Computed values

crystal & symmetry & system & functional & remark & result \\
\hline
gaseous MoSCl & - & name: chlorosulfidomolybdenum & ωB97X-D3(BJ) & - & interatomic distance d(Mo-S) 2.081 Å; interatomic distance d(Mo-Cl) 2.277 Å; Cl–Mo–S angle 139 degrees \\
AlB2-type ScB$_2$ & No. 191 & - & LAK & not checked against measurements & ballistic conductance per unit area across the (0001) plane 0.640 ×10¹⁵ S/m²; ballistic conductance per unit area across the (10$\bar{1}$0) plane 0.716 ×10¹⁵ S/m²; ballistic conductance per unit area across the (11$\bar{2}$0) plane 0.712 ×10¹⁵ S/m²; ballistic conductance per unit area across the (10$\bar{1}$1) plane 0.696 ×10¹⁵ S/m²; orientation-averaged ballistic conductance per unit area 0.696 ×10¹⁵ S/m² \\
adlayer of WCp on W(110) & - & supercell area of 1.78 nm² & optB88-vdW//rev-vdW-DF2 & not checked against measurements; lies above a mixture of thinner and denser layers in rev-vdW-DF2 & ΔE$_f$ per adsorbate at 1.1 nm^-2 vs. W(s), CH$_4$(g), H$_2$(g), mean 4.45 eV \\
amorphous InGaZnO4 (cooled at 3 K/ps) & - & O atom (bonded to 1 In and 2 Zn; to 2 In and 2 Zn without the defect; 2.57 Å from the defect) at an O vacancy (charge +2; the missing O was bonded to 2 In and 1 Ga; nearest metals In at 2.5 Å, In at 2.6 Å, Ga at 2.6 Å, Ga at 3.2 Å and Zn at 3.2 Å) & r²SCAN & not checked against measurements; a learned potential made the glass; without the cell's charged background, about 0.2 eV higher per unit of positive charge; with the core hole its sign may differ & initial-state contribution to the O 1s binding energy shift from the average over O atoms in the defect-free film 0.13 eV; initial-state ΔBE(O 1s) vs. the same atom without the defect 0.07 eV \\
an intermediate of the gas-phase ligand exchange BBr3 + AlCl3 → BBr2Cl + AlBrCl2 & - & singlet, with both the old and the new bonds & PW6B95-D3(BJ)//ωB97X-D3(BJ) & not checked against measurements & ΔH(298 K) relative to separated reactants -34.6 kJ/mol \\
formation of the CBr⁺/Br⁻ ion pair in electron collisions with free CBr$_2$ molecules & - & - & CCSD(T)//ωB97X-D3(BJ) & not checked against measurements & E$_{th}$ (thermochemical, 0 K) 8.01 eV \\
alpha-Al$_2$O$_3$ & No. 167 & interstitial Fe atom, charge 0, spin 1, about S6 symmetry, nucleus: O with 4 Al at 1.85 to 2.05 Å and 1 Fe at 2.13 Å, 2.13 Å from the atom with the most spin, mean of 6 alike & r²SCAN on HSE06 geometries & the sign means little, as η is near 1 & ¹⁷O quadrupole coupling constant 1.34 MHz \\
otherwise H-passivated Si(001)-2×1 surface & - & reaction Si2H5* → SiH* + SiH4(g) (elimination from an adsorbed fragment; the group's SiH3 leaves with one of its own H atoms) at the two atoms of one dimer (Si-Si2H5 and Si-H), 2.36 nm² supercell & transition-state theory on ωB97M-V//r²SCAN+rVV10 & not checked against measurements; the products lie above the transition state & log10 of k in 1/s for the activated step at a temperature of 400 °C 0.5; log10 of k in 1/s for the activated step at a temperature of 600 °C 3.4; log10 of k in 1/s for the activated step at a temperature of 800 °C 5.3; log10 of k in 1/s for the activated step at a temperature of 1000 °C 6.6 \\
single Pt adatom on free-standing pristine monolayer 1H-MoS$_2$ under 2% biaxial tensile strain & - & - & r²SCAN+rVV10 & this method missed its lab check & E$_b$ at the lowest-energy site, relative to the free atom (positive = bound) 3.26 eV; saddle-point energy for permeation relative to the free atom -0.11 eV; energy at the most stable site relative to bulk Pt 2.85 eV; transition-state energy for passing through the sheet, relative to bulk Pt 6.00 eV \\
monoclinic HfO$_2$ & - & Rh substitutional on Hf, M$_{tot}$ = 0 μ_B at q = -1, M$_{tot}$ = 1 μ_B at q = -2 & DD-r²SCAN & such values missed their lab check & energy released on relaxing charge state -1 from the equilibrium geometry of charge state -2 to its own 1.46 eV; dimensionless Huang–Rhys coupling constant S for the defect relaxing in charge state -1 from its charge -2 geometry 32; ħΩ (charge -1, -1/-2 configuration coordinate) 42 meV; energy released on relaxing charge state -2 from the equilibrium geometry of charge state -1 to its own 1.35 eV; dimensionless Huang–Rhys coupling constant S for the defect relaxing in charge state -2 from its charge -1 geometry 34; ħΩ (charge -2, -1/-2 configuration coordinate) 35 meV \\
antiparallel bilayer SnS$_2$ with AbC AcB stacking & - & site order bottom to top, uppercase = anion, symmetric double-gate doping, T$_{el}$ = 300 K, fixed ions, ΔV = V$_{vac}$(top) − V$_{vac}$(bottom), each extrapolated to the midplane of the outermost atoms & r²SCAN+rVV10 & this method missed its lab check & ΔV at n$_e$ = 3×10¹³ cm⁻² -21.9 mV \\
phosphosilicate glass with one P to eight Si (modelled as Si32P4O74) & - & one triplet O2 molecule, at one cell's lowest site, centred 3.21 Å from the nearest atom of the undisturbed glass, closest contact O to O 3.22 Å, at rest & r²SCAN+rVV10 & the glass is a bond-switching model; the search can miss sites where the gas takes an electron or reacts & QTAIM charge of the molecule -0.01 e; spin population on the molecule normalised to that of the free molecule 0.99; separation of the bonded atoms in the molecule 1.225 Å; greatest distance moved by any atom of the glass 0.03 Å; strain energy stored in the glass 0.00 eV \\
Cu substituting for Si at the Σ5 (310)[001] symmetric tilt grain boundary in fluorite CoSi2 & - & 1.12 solute atoms/nm² & GGA-PBEsol & not checked against measurements; a lower structure may exist & segregation energy at the most favourable site relative to the corresponding bulk CoSi$_2$ site, negative if bound -1.15 eV \\
WSi2 & I4/mmm & C11b structure, in tension along [110], other stresses relaxed & r²SCAN & not checked against measurements; in r2SCAN an instability sets in before the peak & ε$_{eng}$ at peak tensile stress 22.5 % \\
gaseous CHI & - & name: iodomethylene & CCSD(T)//ωB97X-D3(BJ) & not checked against measurements & E(neutral) − E(anion) at the anion's equilibrium geometry 1.78 eV \\
aq. reaction producing SiH$_2$F(OH) + GeH(SiH$_3$)$_3$ from HF + Ge(SiH$_3$)$_3$(SiH$_2$OH) & - & 1 molar in pure water, molecules treated as undissociated, explicit solvent omitted & ωB97M-V/C-PCM//B3LYP-D4 & checked against only a few measurements & reaction free energy at 25 °C -125.2 kJ/mol \\
gas-phase dissociative ionization e⁻ + BH2(SiMe3) → BH2 + SiMe3⁺ + 2 e⁻ & - & - & ωB97M-V//ωB97X-D3(BJ) & not checked against measurements & E$_{th}$ (thermochemical, 0 K) 9.84 eV \\
one Au atom on free-standing monolayer 1H-MoS2 with a vacancy of one Mo and three of its S neighbours (cut from the upper face) & - & at the transition state for passing through & r²SCAN+rVV10 & - & Δz from the sheet mid-plane (positive upward) -1.27 Å; Bader partial charge of gold -0.08 e; Hirshfeld-partitioned spin magnetization on Au 0.11 μB; total magnetisation 1 μB; r$_{min}$(Au–S) 2.43 Å; r$_{min}$(Au–Mo) 2.70 Å \\
amorphous SiO2 with 4.1 OH per nm² & - & reaction Ru(acac)2(CO)2 → Ru(acac)2(CO)* + CO (Ru(acac)2(CO)2 = bis(acetylacetonato)dicarbonylruthenium) at a full inhibitor layer of acetic acid (bound by AcOH + OH* → C2H3O2* + H2O; 3.4 per nm²), 1.45 nm² cell & r²SCAN+rVV10 & not checked against measurements; an unconfirmed saddle; crowded by its periodic images; one patch of a glass that a learned potential made; the slab has a lower form & activation energy from the adsorbed state 2.26 eV \\
the reaction CH3N(CH2)CHO* → CH3NCHO* + CH2* on Cu(111) & - & - & r²SCAN+rVV10//rev-vdW-DF2 & not checked against measurements & ΔE of reaction with adsorbates at infinite separation 0.14 eV \\
c-BAs & - & P substitutional on B, defects of charge +2, ignoring scattering from mobile carriers & HSE06 (partly with r²SCAN force constants) + T-matrix and Boltzmann transport & the same calculation in r2SCAN missed its lab check on dopants that give free carriers; from a small supercell, whose images affect the defect strongly & number density of defects degrading the 300 K lattice thermal conductivity by 10% 1e+18 per cm³; number density of defects degrading the 300 K lattice thermal conductivity by 50% 1.3e+19 per cm³ \\
perovskite compound SrZrO$_3$ & - & (110) epilayer with 0% biaxial strain, sp. gr. P$\bar{1}$ & HSE06 on r²SCAN+rVV10 geometries & not checked against measurements & calculated E$_g$ 5.35 eV \\
clean p(2×2)-reconstructed Si$_{0.5}$Ge$_{0.5}$(100) surface with asymmetric dimers & - & SiH4 adsorbed, surface cell area 1.22 nm² & transition-state theory on r²SCAN+rVV10 & not checked against measurements; one random arrangement of the alloy & Arrhenius E$_{des}$ for intact molecular desorption at 250 °C 0.35 eV; log10 of the frequency factor for molecular desorption in s⁻¹ at 250 °C 14.8; log10 of the molecular desorption rate constant in s⁻¹ at 150 °C 10.6; log10 of the molecular desorption rate constant in s⁻¹ at 250 °C 11.4; log10 of the molecular desorption rate constant in s⁻¹ at 350 °C 11.9; log10 of the molecular desorption rate constant in s⁻¹ at 450 °C 12.3 \\
(001)-oriented TiO$_2$/SiO$_2$ superlattice in the rutile structure & - & 1 and 3 cation planes in turn, stress-free, space group Cmmm, the ideal rutile cell's axes a ≤ b & DFT-LDA & the same calculation in PBEsol on the r2SCAN+rVV10 structure missed its lab check & electronic contribution to the permittivity along a 4.35; high-frequency dielectric constant along b 4.35; high-frequency dielectric constant along c 4.89 \\
aqueous cleavage of the Si-O bond of Si(OH)2-O in the ring Si(OH)2O(SiH2O)2 (a cluster model of strained SiO2) by water & - & microsolvated by 3 additional waters, in pure water, associative channel & ωB97M-V/C-PCM//B3LYP-D4 & this method missed its lab check & Gibbs energy change ΔG for forming the prereaction complex from the separated reactants at 25 °C 14.4 kJ/mol; Gibbs free energy of the first transition state (Si-O bond formation) relative to the separated reactants at 25 °C 48.3 kJ/mol; free energy of intermediate 1 (adduct) at 25 °C with respect to the separated reactants 49.5 kJ/mol; G$_{rel}$ of intermediate 2 (adduct, 25 °C, reference: reactants at infinite separation) 87.4 kJ/mol; ΔG(separated reactants → product complex) at 25 °C 9.4 kJ/mol \\
Ta$_2$AlC & No. 194 & interstitial H atom, in equilibrium with H$_2$ at 1 bar, compound phases excluded & PBEsol on rescaled r²SCAN geometries & not checked against measurements & log₁₀ solubility of H (H/host atomic ratio) at 100 °C -5.9; log₁₀ solubility of H (H/host atomic ratio) at 400 °C -4.9; log₁₀ solubility of H (H/host atomic ratio) at 800 °C -4.3 \\
diamond-cubic Ge & - & interstitial Si atom, charge state 0, 1×10²⁰ defects per cm³ & r²SCAN + T-matrix and Boltzmann transport & this method missed its lab check & κ$_{lat}$(200 K) 40.5 W/m·K; κ$_{lat}$(400 K) 24.0 W/m·K; κ$_{lat}$(600 K) 17.5 W/m·K \\
HfV$_2$H$_4$ & No. 88 & - & r²SCAN & - & lattice parameter a 5.393 Å; length of lattice vector c 7.795 Å \\
beta-Si3N4 & P63/m & vacancy of Si next to interstitial H, charge -3, Cs symmetry, local vibrational mode: the highest of 2 found about its light atoms, mainly a stretch of N-H & RPBE at r²SCAN's lattice & - & harmonic vibrational frequency 3201 1/cm \\
an isolated pair of neutral Cd and Hg atoms & - & lowest electronic state found, head-on collision, by centre-of-mass energy & scalar-relativistic Hartree-Fock & not checked against measurements & apsis of the collision at 1000 eV 0.761 Å; apsis of the collision at 3000 eV 0.559 Å \\
Ga-site W with added H close to the a-Al$_2$O$_3$/a-InGa$_3$Zn$_2$O$_8$ interface & - & depth in a-InGa$_3$Zn$_2$O$_8$ = 0.6 Å, relative to interface 1 & HSE & one site in one model; includes a wider rearrangement of the stack; the passivant doesn't stay bonded at the defect; an unsure charge correction; not checked against measurements & E$_{bind}$ of H (isolated-atom reference, positive = stable against loss of the atom), E$_F$ at the amorphous InGa$_3$Zn$_2$O$_8$ VBM 7.25 eV; binding energy of H relative to a free H atom (positive if bound), Fermi level at midgap of amorphous InGa$_3$Zn$_2$O$_8$ 5.82 eV; hydrogen binding energy (positive when bound, relative to the free atom) for E$_F$ at the bottom of the conduction band of amorphous InGa$_3$Zn$_2$O$_8$ 4.39 eV \\
CdH⁻ formation by electron attachment to gas-phase CdH$_2$ with loss of a neutral hydrogen atom & - & - & ωB97M-V//ωB97X-D3(BJ) & not checked against measurements & E$_{th}$ (thermochemical, 0 K) 2.14 eV \\